Simulation summary

| Crystal | Space group | Case | Theory | Remark | Result |
|---|---|---|---|---|---|
| Rh₅Pt | Cmmm, orthorhombic | - | BEEF-vdW | - | cell volume per atom 15 A^3/atom |
| MgHg₂ZnTe₄ | P4̄m2, tetragonal | uniaxial strain ε = -1% along [001] | DFT (r2SCAN) | - | computed bandgap energy 0.8 eV |
| Hf₂TiSiO₈ | Cmm2, orthorhombic | (001) in-plane biaxial strain of -2% | GLLB-SC | doubtful | electron effective mass 2.40 mₑ |
| Hf₂Sc₄CuAu | Pmmm, orthorhombic | +3% [010]/[001] shear strain | DFT (r2SCAN) | - | DOS within ~0.2 eV of E_F 0.985 states/eV per atom; energy relative to the unstrained structure 2.917 meV/atom; shearing stress 1.604 GPa |